When Mo$_{5}$As$_{4}$ [I4/m] (r2SCAN-relaxed structure) is calculated with DFT (PBEsol), the ⟨v$_{F}$⟩ is 3.96 ×10⁵ m/s.

When TaInSe$_{2}$ [P$\bar{6}$m2] (r2SCAN-relaxed structure) is calculated with r²SCAN with spin–orbit coupling (remark: the lattice has imaginary phonons at 295 K in one or more functionals), the ⟨v$_{F}$⟩ is 6.13 ×10⁵ m/s.

When TaRuSi [Ima2] (r2SCAN structure, axes c < a < b) is calculated with r²SCAN with spin–orbit coupling, the ⟨v$_{F}$⟩ is 2.06 ×10⁵ m/s.

When NiZrH$_{3}$ [Cmcm] (r²SCAN geometry, a < c < b setting) is calculated with HSE06 hybrid DFT, the ⟨v$_{F}$⟩ is 6.18 ×10⁵ m/s.

We ran DFT (PBEsol) on VZrP [Pnma] (r2SCAN-relaxed structure, b < a < c) and found that its ⟨v$_{F}$⟩ is 3.11 ×10⁵ m/s.

We ran HSE06 hybrid DFT on HgMg$_{2}$ [Pnma] (r2SCAN-relaxed structure, b < a < c) and found that its ⟨v$_{F}$⟩ is 11.3 ×10⁵ m/s.

We ran HSE06 hybrid DFT on CuCa$_{2}$ [Pnma] (r2SCAN-relaxed structure, b < a < c) (remark: without dispersion, so weakly bound layers or chains may lie too far apart) and found that its ⟨v$_{F}$⟩ is 6.08 ×10⁵ m/s.

We ran LAK on Pd$_{4}$BaB [Pnma] (r2SCAN-relaxed structure, b < a < c) and found that its ⟨v$_{F}$⟩ is 5.03 ×10⁵ m/s.

When In3Te4 [R-3m] (r2SCAN structure) is calculated with r2SCAN meta-GGA (remark: without dispersion, so weakly bound layers or chains may lie too far apart), the ⟨v$_{F}$⟩ is 8.34 ×10⁵ m/s.

When Ca5Pt3 [I4/mcm] (r2SCAN structure) is calculated with r2SCAN meta-GGA, the ⟨v$_{F}$⟩ is 4.94 ×10⁵ m/s.

We ran LAK on NaCl-type scandium monoselenide (r2SCAN-relaxed structure) (remark: the lattice has imaginary phonons at 295 K in one or more functionals) and found that its ⟨v$_{F}$⟩ is 7.11 ×10⁵ m/s.

We ran LAK on Ga$_{2}$Rh$_{5}$As [Pbam] (DFT-r2SCAN optimised structure, c$_{0}$ < a$_{0}$ < b$_{0}$) and found that its ⟨v$_{F}$⟩ is 2.50 ×10⁵ m/s.

We ran r²SCAN with spin–orbit coupling on Ni$_{2}$BaSi$_{2}$ [Cmcm] (r2SCAN-relaxed structure, b < a < c) and found that its ⟨v$_{F}$⟩ is 5.00 ×10⁵ m/s.

When Rh$_{3}$YSi$_{2}$ [Imma] (DFT-r2SCAN optimised structure, c$_{0}$ < a$_{0}$ < b$_{0}$) is calculated with DFT (PBEsol), the ⟨v$_{F}$⟩ is 5.40 ×10⁵ m/s.

When filled skutterudite SnCo$_{4}$Sb$_{12}$ (r2SCAN-relaxed structure) is calculated with LAK, the ⟨v$_{F}$⟩ is 5.08 ×10⁵ m/s.

When beta-SnLi (r2SCAN-relaxed structure) is calculated with LAK, the ⟨v$_{F}$⟩ is 9.94 ×10⁵ m/s.

When Pb$_{3}$Zr$_{5}$Si [P6$_{3}$/mcm] (r2SCAN-relaxed structure) is calculated with r2SCAN meta-GGA, the ⟨v$_{F}$⟩ is 3.40 ×10⁵ m/s.

When Be$_{5}$Sc [P6/mmm] (r2SCAN-relaxed structure) is calculated with HSE06 hybrid DFT, the ⟨v$_{F}$⟩ is 8.17 ×10⁵ m/s.

We ran LAK on AlPd$_{5}$I$_{2}$ [I4/mmm] (r2SCAN-relaxed structure) (remark: without dispersion, so weakly bound layers or chains may lie too far apart) and found that its ⟨v$_{F}$⟩ is 4.27 ×10⁵ m/s.

When Ir$_{2}$LaGe$_{2}$ [P4/nmm] (r2SCAN-relaxed structure) is calculated with LAK, the ⟨v$_{F}$⟩ is 4.93 ×10⁵ m/s.

When low-temperature triclinic iridium ditelluride (relaxed using the r2SCAN functional, a the shortest axis and c the longest) is calculated with LAK (remark: without dispersion, so weakly bound layers or chains may lie too far apart), the ⟨v$_{F}$⟩ is 6.07 ×10⁵ m/s.

When Al$_{3}$Os$_{2}$ [I4/mmm] (r2SCAN-relaxed structure) is calculated with HSE06 hybrid DFT, the ⟨v$_{F}$⟩ is 7.63 ×10⁵ m/s.

We ran DFT (PBEsol) on Rh$_{3}$LaSi$_{2}$ [Imma] (DFT-r2SCAN optimised structure, c$_{0}$ < a$_{0}$ < b$_{0}$) and found that its ⟨v$_{F}$⟩ is 5.31 ×10⁵ m/s.

We ran LAK on Rh$_{3}$La$_{4}$ [I$\bar{4}$3d] (r2SCAN-relaxed structure) and found that its ⟨v$_{F}$⟩ is 2.84 ×10⁵ m/s.